DFT results

At the ωB97M-V//r2SCAN+rVV10 level, the reaction C3H9OSi* + H* → C3H10OSi at a full inhibitor layer of (dimethylamino)trimethylsilane (bound by SiMe3(NMe2) + H* → SiC3H9* + C2H7N; 3.4 per nm²) on amorphous InGaZnO4 with 6.9 OH per nm² (1.16 nm² cell) (remark: r2SCAN+rVV10 missed its lab check on layers' densities and losses; one patch of a glass that a learned potential made; the slab has a lower form) shows a reaction energy ΔE, products in the adsorbed state of 1.39 eV, a reaction energy to the separated products of 2.98 eV and an energy cost of desorbing the volatile by-product of 1.59 eV.
At the CCSD(T)//ωB97X-D3(BJ) level, the ionizing electron–MoH(CO)3 collision in the gas phase that yields the MoH(CO)2 cation, a neutral CO fragment and 2 free electrons (remark: not checked against measurements; a ground state's spin is unsure) shows a reaction threshold energy from thermochemistry at 0 K of 8.91 eV.
According to HSE06 (partly with r2SCAN force constants) + T-matrix and Boltzmann transport, the point defect Sb(Al) in alpha-aluminum(III) oxide in R-3c, no. 167 (q = +2, defect density 1×10²⁰ cm⁻³, without phonon-carrier scattering, orientational average) (remark: the same calculation in r2SCAN missed its lab check on dopants that give free carriers; the defect's scattering is probably a little low) has a lattice thermal conductivity κL at 200 K of 44.2 W/mK, a lattice thermal conductivity κL at 400 K of 20.5 W/mK and a lattice thermal conductivity κL at 600 K of 14.1 W/mK.
At the DD-r2SCAN level, the point defect Ir(i) in monoclinic hafnium(IV) oxide (spin-polarized, total moment 0 μB at charge state +3 and 1 μB at charge state +2) (remark: a lower electronic state was found; such barriers missed their lab check, and real ones can be far lower) shows a Marcus-theory energy barrier to electron capture, initial charge +3 of 0.45 eV.